Computed values

Crystal	Symmetry	Case	Functional	Result
CdZnSSe	Pmm2	+1.2% biaxial strain in the (001) plane	DFT (r2SCAN)	atomic volume 24.2 A^3/atom
cubic V₃Mo	Fm-3m, #225	-	RPA@r2SCAN	enthalpy of mixing ΔH_mix with respect to pure Im-3m molybdenum and Im-3m vanadium -65.13 meV per atom